Computed values

With transition-state theory on rev-vdW-DF2//r2SCAN+rVV10, we obtain for the reaction Ru(tmm)(CO)3 → Ru(tmm)(CO)2* + CO (Ru(tmm)(CO)3 = tricarbonyl(trimethylenemethane)ruthenium) at a full inhibitor layer of aniline (bound by aniline → C6H6N* + H*; 1.4 per nm²), less one molecule per cell, on dried amorphous SiO$_{2}$ surface exposing strained Si sites (free OH density 1.4 nm⁻²) (supercell area 1.45 nm², p$_{gas}$ = 10 Pa) (remark: not checked against measurements; an unconfirmed saddle; one patch of a glass that a learned potential made; the slab has a lower form; with estimated vibrations) a log10 of the forward rate constant from the adsorbed state (s⁻¹) at 250 °C of -4.0.